W_Hf near the a-HfO2/monolayer WSe2 interface, 5.9 Å into the amorphous HfO2 from interface 1, at a site bonded to 7 O; HSE06+D3(BJ) (remark: one site in one model; this method missed its lab check); Fermi-contact term A_iso for W-183, atom of highest spin density, q = -1: -127.9 MHz